Crystal, Space group, System, Method, Result
Ta₂Si, I4/mcm, under uniaxial strain of +1.6% in the [110] direction, r²SCAN, electronic DOS in a window of about ±0.2 eV centered on the Fermi energy 0.495 states/eV per atom; strain energy 4.039 meV atom⁻¹; tension-positive uniaxial stress 5.072 GPa
Ca₂Ga₂O₅, Ima2, "(001) biaxial strain, ε = +2%", evGW0@r2SCAN, computed band gap 4.04 eV
Cr6FeCoB4, Amm2, +1.6% biaxial strain in the (001) plane, r²SCAN, distance from B to its farthest first-shell neighbor 2.196 Å; ε⊥ (normal to the (001) plane) -1.006 %
TaNiGa, Cmcm, -, LDA, electronic DOS in a window of about ±0.2 eV centered on the Fermi energy 0.443 states/eV per atom